{"compound": "MgZnSeS", "space_group": "P3m1, no. 156", "method": "TASK", "theoretical E_gap [eV]": 3.67}
{"compound": "InGaN2", "space_group": "P3m1, no. 156", "method": "Boltzmann equation in r2SCAN", "off-diagonal fraction κ_OD/κ_L at room temperature (BTE, r2SCAN) [%]": 0.00, "κ_ph anisotropy ratio (max/min, 300 K, r2SCAN-BTE)": 1.28, "300 K lattice thermal conductivity (LTC) in the lowest-κ direction from r2SCAN Boltzmann transport calculations [W/(m·K)]": 64.77, "average relative linewidth ⟨Γ/ω⟩ at room temperature from the r2SCAN phonon Boltzmann equation [%]": 0.40, "κ_l,avg (300 K, phonon BTE, r2SCAN) [W/(m·K)]": 77.02, "direction-averaged κ_L (r2SCAN, 300 K, 20 nm grains) [W/(m·K)]": 11.2}